## MgHfO3 (R-3), (0001) surface
RPBE results
RPBE-calculated hydrogen adsorption energy ΔE_H*: 2.28 eV

## monoclinic La5Ir2O12 (C2/m, no. 12)
r²SCAN results
density ρ: 7.20 g/cm3
energy relative to competing phases: -24 meV per atom
cohesion energy: 6.39 eV/atom

## stannite-type Cu2HgSnSe4
r²SCAN+rVV10 results
area fraction of {001} facets in the Wulff shape: 20.8 %

## half-Heusler LiInGe
r²SCAN+rVV10 results
average volume per atom: 20.8 Å³ per atom

## monoclinic Sn5Te6 (110) surface (C2/m, no. 12), slab: large
the study of adsorption in HSE06+D4 (starting from r²SCAN's structures) results
HSE06-D4 Ead of H: 0.32 eV

## orthorhombic MgZn2S3 (100) surface (Cmc21, no. 36)
band alignment in G0W0 (on r²SCAN's bands) results
G0W0 ionization potential: 7.77 eV
height of the G0W0 conduction band minimum above the proton reduction level at pH 7: 0.64 eV
E(O2/H2O) − E_VBM (G0W0, pH 7): 2.52 eV
min(HER margin, OER margin) at pH = 7 (G0W0, lowest-energy facet): 0.64 eV

## orthorhombic ZnSiN2 (Pna21), (100) surface
band alignment in G0W0 (on r²SCAN's bands) results
ionisation energy of the most stable surface (G₀W₀): 7.66 eV

## ScZr5N4 (C2/m)
r²SCAN results
B0: 180 GPa